| crystal | symmetry | functional | result |
|---|---|---|---|
| CrMoCl6 | R-3 | DFT (PBE) | cell volume per atom 22.3 A^3/atom |
| 1T-SnSe2 | P-3m1 | DD-RSH-CAM with spin-orbit coupling | calculated bandgap difference (lowest direct − fundamental, DD-RSH-CAM) 0.63 eV |
| Rb2CN2 | C2/m, no. 12 | r2SCAN, quasi-harmonic to first order | r²SCAN orientation-averaged coefficient of linear thermal expansion at 300 K 26.9 ppm/°C; mode-averaged Grüneisen parameter at 300 K calculated with the r²SCAN functional 1.47 |
| Cs2AgAsI6 | P-3m1, no. 164 | hybrid DFT (HSE06) | calculated band-gap energy 2.31 eV |